Simulation summary

* tetragonal barium tungstate, (001) surface, 6.5 Å film: HSE06@PBE IP 8.08 eV
* baddeleyite-type hafnia, (001) surface, 10.3 Å film: DFT (LDA) IP 7.42 eV
* Sn2S3Se in C2/m, sheet, 2 layers: r²SCAN+D3(BJ) IP 6.46 eV
* tellurium dioxide (TeO2) in P212121, (010) surface, 4.9 Å film: DFT-PBE IP 5.03 eV
* BeZnSe2 (beryllium zinc selenide) in P3m1, (11-20) surface, 5.8 Å film: HSE06@PBE IP 6.64 eV
* ZnCdSe2 (zinc cadmium selenide) in R3m, (11-20) surface, 6.2 Å film: DFT-PBEsol IP 5.65 eV
* BiSbSeTe2 in C2/m, 2D sheet, 1 layer: DFT (LDA) IP 5.19 eV
* Sc3Al2N5 (scandium aluminum nitride) in Immm, (001) surface, 7.6 Å film: SCAN IP 3.24 eV
* Ga2I2P2Zn, 2D sheet: optB88-vdW IP 5.60 eV
* platinum(IV) sulfide (PtS2) in P-3m1, 2D sheet, 1 layer: DFT (LDA) IP 6.56 eV
* Pb5S3Se2 in R-3m, (11-20) surface, 8.5 Å film: DFT (LDA) IP 4.81 eV
* NaLaTe2 (sodium lanthanum telluride) in R-3m, (10-10) surface, 4.0 Å film: DFT-PBEsol IP 4.46 eV
* BiS3Sb in R3m, 2D sheet, 2 layers: PBE+D3(BJ) (remark: doubtful) IP 5.80 eV
* SSeW in R3m, 2D sheet, 2 layers: revPBE (remark: doubtful) IP 4.09 eV
* Pt2S3Se3Sn in Cm, 2D sheet, 2 layers: SCAN (remark: doubtful) IP 5.69 eV
* rock salt scandium mononitride, (001) surface, 4.5 Å film: rev-vdW-DF2 IP 3.65 eV
* SrCaO2 (strontium calcium oxide) in P-6m2, (11-20) surface, 5.1 Å film: DFT-PBEsol IP 2.46 eV
* InSb, (110) film, about 14 Å thick, with P for the outermost Sb: PBEsol+D3(BJ) IP 4.63 eV
* tiemannite (mercuric selenide), (110) surface, 17.4 Å film: DFT (r2SCAN) IP 5.47 eV [lab value: HgSe (F-43m): ionisation energy = 5.8 eV (photoelectric threshold)]
* CsScF4 (cesium scandium fluoride) in I-4m2, (100) surface, 16.2 Å film: DFT-PBE IP 7.91 eV
* zinc-blende CdS in F-43m, (110) surface, 4.2 Å film: PBE0@PBE IP 6.98 eV [lab value: CdS (phase not stated): ionisation energy = 6.7 eV (single crystal, (110) face, 1x1 surface)]
* AsBrCd2 in P3m1, (11-20) surface, 6.7 Å film: hybrid DFT (HSE06) IP 5.64 eV
* molybdenum ditelluride (MoTe2), 2D sheet: r²SCAN+rVV10 IP 5.10 eV
* hexagonal GST124 in R-3m, 2D sheet, 1 layer: rev-vdW-DF2 IP 5.09 eV